Computed values

formula  case  functional  remark  result
β-phase Si3N4 (10-10) surface with areal densities of 4.5 NH2/nm² and 4.5 NH/nm²  band of the Si-N stretch of NH2 bonded to Si (3 modes per cell), 1.3 nm² cell  DFT-PBEsol  such values missed their lab check in r2SCAN+rVV10  intensity-weighted centroid of the harmonic frequencies 847 1/cm
a-SiO2 terminated by OH at an areal density of 4.1 nm⁻²  band of the O-H stretch of OH bonded to Si (one mode per cell) at the reacting site after the step O-H* + O-HfI3* → (O)2HfI2* + HI (earlier: HfI4 binds at O-H and loses I as HI), 1.5 nm² cell  r²SCAN+rVV10  such values missed their lab check in r2SCAN+rVV10; one small patch, and a learned potential made the glass; the product may have lower forms  band position (harmonic approximation) 3797 1/cm; anharmonic wavenumber estimated from a Morse potential 3604 1/cm; harmonic vibrational frequency upon H-to-D isotopic substitution 2765 1/cm